Simulation summary

[r2SCAN meta-GGA] am-InGaZnO4, O atom (bonded to 2 In and 2 Ga; 3.60 Å from the defect) at interstitial H (charge -1; as H on metal; nearest metals Zn at 1.7 Å, In at 2.1 Å, Zn at 2.9 Å, Ga at 3.0 Å and In at 3.2 Å) (remark: not checked against measurements; a learned potential made the glass; usually not the lowest form at this charge; includes a lasting rearrangement of the glass; without the cell's charged background, about 0.2 eV higher per unit of positive charge; with the core hole its sign may differ): O 1s binding energy shift without final-state effects, relative to the O average in the defect-free film = 0.51 eV, initial-state oxygen 1s core-electron binding energy minus that of the same atom without the defect = -0.06 eV
[ωB97M-V//r²SCAN+rVV10] amorphous HfO2 with 6.7 OH/nm², reaction Hf(NEtMe)4 → HfC12H32N4(H)* (in which the surface's O-H bond parts, with what it took from the surface in brackets; Hf(NEtMe)4 = tetrakis(ethylmethylamido)hafnium) at a full inhibitor layer of aniline (bound by aniline + OH* → C6H6N* + H2O; 4.2 per nm²), less one molecule per cell,, 1.19 nm² cell (remark: not checked against measurements; one patch of a glass that a learned potential made): TS energy relative to separated reactants = -0.92 eV, transition-state energy difference between the inhibited and uninhibited surfaces (inhibited − uninhibited, each at its best site) = 0.73 eV, adsorbed-product state energy with respect to the isolated reactants = -1.42 eV